* Pb5Tc2O12 (C2/c): r2SCAN meta-GGA theoretical density 6.10 g/cm3, energy relative to the most stable decomposition products -5 meV per atom, cohesive energy (E_coh) 4.61 eV atom⁻¹
* alpha-quartz-type AsGaO4 (P3_121): r2SCAN meta-GGA theoretical density 4.20 g/cm3, energy relative to the most stable decomposition products -60 meV per atom, cohesive energy (E_coh) 4.50 eV atom⁻¹ [lab value: density = 4.2 g/cm³ (hexagonal)]
* NbRuSi2 (Pbam): r2SCAN meta-GGA theoretical density 7.26 g/cm3, energy relative to the most stable decomposition products 20 meV per atom, cohesive energy (E_coh) 6.17 eV atom⁻¹, electronic density of states at the Fermi level N(EF) 0.49 per eV per atom
* I7KTb2 (C2/m): r2SCAN+rVV10 theoretical density 4.58 g/cm3, energy relative to the most stable decomposition products 76 meV per atom